Computed values

Calculations on Mg6Pd2In [No. 71] with DFT (r2SCAN) yield a (ρλ)_max (worst transport axis) of 20.6 ×10⁻¹⁶ Ω m².
Calculations on Ti3Fe4As4 [No. 6] with DFT (r2SCAN) yield a (ρλ)_max (worst transport axis) of 80.2 ×10⁻¹⁶ Ω m².
With DFT (r2SCAN), we obtain for Ni6Pt5 [No. 1] a (ρλ)_max (worst transport axis) of 14.6 ×10⁻¹⁶ Ω m² and a current spin polarization of 58 %.
Calculations on ScTi5 [P-62m] with DFT (r2SCAN) yield a (ρλ)_max (worst transport axis) of 18.7 ×10⁻¹⁶ Ω m².